Calculated properties

With r2SCAN, we obtain for Ir₃Cr (space group Pm3̄m, No. 221) (uniaxial strain ε = +0.75% along [111]) a magnetization M of 0.33 Bohr magnetons per atom.

With GFN1-xTB (tight binding), we obtain for WNb₁₁ (space group Immm, No. 71) a volume of 18.7 Å^3/atom.

Calculations on Nb₆C₅P (space group P3̄1m, No. 162) with LDA yield a density of states N(E) averaged over approximately EF ± 0.4 eV of 0.488 states/eV per atom.

Calculations on ScCsS₂ (space group P6₃/mmc, No. 194) with HSE06 yield a ΔEf of -1.90 eV per atom.

With MACE-MPA-0 (machine-learned potential), we obtain for ZnCaAsH (space group R3̄m, No. 166) a stiffness matrix element C44 of 40.59 GPa, a Hill-averaged Poisson ratio of 0.199, a longitudinal acoustic velocity (polycrystalline average) of 5.036 km s⁻¹, a polycrystalline transverse sound velocity of 3.086 km s⁻¹ and a Debye temperature ΘD from the average sound velocity of 385.8 K.

With PBEsol+DMFT, we obtain for Ni₄PdCo₂Pt (space group Pmmm, No. 47) a max. long-lived d moment (PM state) of 1.502 Bohr magnetons, a largest instantaneous d-shell moment m_inst of 1.847 Bohr magnetons and a quasiparticle mass renormalisation of 3.163.

Calculations on Pd₇Ta (space group I4/mmm, No. 139) (biaxial ε∥ = -1.5%, (110) plane) with EAM (force field) yield a strain energy Es of 4.939 meV/atom and a mean biaxial stress (tension positive) of -3.509 GPa.

With HSEsol, we obtain for AlZr₃N (space group Cmcm, No. 63) (+1.6% equibiaxial strain in (010), other strain components zero) a theoretical energy band gap of 0.00 eV.

With r2SCAN, we obtain for Bi₂SnZn (space group Pmmn, No. 59) (+2% strain along the [001] axis, no transverse cell relaxation) a theoretical energy band gap of 0.00 eV.

With AM05, we obtain for B1 thallium chloride (biaxial ε∥ = +1%, (110) plane) a strain energy Es of 0.629 meV/atom and a mean biaxial stress (tension positive) of 0.293 GPa.

Calculations on W4Mo3 (space group R-3m) with SCAN+rVV10 yield a volume of 15.6 Å^3/atom.

With r2SCAN, we obtain for SrCaMoO5 (space group P1) a theoretical energy band gap of 3.24 eV.

With WC, we obtain for Ag₅FI₄ (space group I4/mmm, No. 139) (remark: without LO-TO splitting) a highest phonon wavenumber at q = 0 (without LO–TO splitting) of 215 cm-1.

Calculations on La2Sn2O7 (space group Fd-3m) (+1.5% uniaxial strain along [110]) with HSE06 yield a density ρ of 6.752 g/cc, an average nearest-neighbor distance of 2.143 Å, a minimum first-shell distance around Sn of 2.071 Å, a longest Sn bond length in the first coordination shell of 2.101 Å and a mean transverse normal strain of -0.430 %.

With MACE-MPA-0 (machine-learned potential), we obtain for PtTiS₄ (space group P3̄m1, No. 164) (remark: doubtful: it includes the strain energy of another functional's geometry) a ΔEf of -0.79 eV per atom.

With PBEsol, we obtain for Rh2Ni3 (space group Immm) (+1.5% biaxial strain in the (001) plane) (remark: doubtful) a magnetization M of 0.18 Bohr magnetons per atom.

With PBEsol, we obtain for Ag₈Ta (space group I4/mmm, No. 139) (at p = 2 GPa) a volume of 16.6 Å^3/atom.

With rVV10, we obtain for C₁₀H₄F₂O₂Te (space group Pnma, No. 62) a volume of 12.0 Å^3/atom.

Calculations on CdCo3V4O12 (space group Im-3) with PBEsol yield a magnetization M of 0.40 Bohr magnetons per atom.

With HSE06, we obtain for Fe₂LaSi (space group P6₃/mmc, No. 194) (remark: doubtful: the cell isn't fully relaxed) a theoretical energy band gap of 0.00 eV.

With RPA@r2SCAN, we obtain for ZnLi₄Hf (space group F4̄3m, No. 216) (remark: doubtful: it includes the strain energy of another functional's geometry) a ΔEf of 0.25 eV per atom.

Calculations on TaMo15 (space group Pm-3m) with PBEsol yield a volume of 15.4 Å^3/atom.

With PBEsol, we obtain for Ba3CaS4 (space group P4/mmm) a K0 of 48 GPa.

With WC, we obtain for ordered Mg₀.₂₅Cd₀.₇₅Se₀.₂₅Te₀.₇₅ (space group Amm2, No. 38) a harmonic average of the effective mass of holes over crystal directions of 0.216 m_e.

With HSE06+BSE, we obtain for CO2 (space group Pbcn) (at 3 GPa) a binding energy E_bind of the lowest momentum-direct exciton of 4.033 eV and a refractive index at λ = 589 nm from the Bethe–Salpeter equation of 1.589. Experimentally, CO2 (solid, Pa-3) at ambient pressure has a refractive index of 1.41 (at 589 nm).

With PET-MAD-S 1.6 (machine-learned potential), we obtain for AuPd₃Mg₄ (space group R3̄m, No. 166) a ΔEf of -0.70 eV per atom.

With r2SCAN, we obtain for PbTiGeO5 (space group C2/c) a median optical transition energy of 6.571 eV.

Calculations on La4Ni6Pt2SiGe7 (space group I-42m) with HSE06 yield a theoretical energy band gap of 0.00 eV.

Calculations on C₁₆H₂₈N₂S₂Zn (space group C2, No. 5) with rev-vdW-DF2 (remark: doubtful: it includes the strain energy of another functional's geometry) yield a ΔEf of -0.12 eV per atom.

Calculations on Ag₃POS₃ (space group Cm, No. 8) with optB88-vdW yield a harmonic average of the effective mass of holes over crystal directions of 0.716 m_e.

Calculations on V₂CdCaO₇ (space group C2, No. 5) with r2SCANh yield a volume of 14.3 Å^3/atom.

With r2SCAN, we obtain for KScTe2 (space group P63/mmc) an electron effective mass m* of 0.67 m_e.